a-SiO2 surface at a coverage of 4.1 OH/nm², band of the Si-O stretch of OH bonded to Si (mixed with the bend of OH bonded to Si; motion of the slab's own bonds; the higher in wavenumber of 2 such; one mode per cell) at the reacting site after the step O-H* + SiMe3(OMe) → O-SiMe2(OMe)* + CH4, 1.5 nm² supercell / GGA-PBEsol (remark: not checked against measurements; one small patch, and a learned potential made the glass; the product may have lower forms) / absolute IR intensity A per cell (E-field perpendicular to the surface): 89 km/mol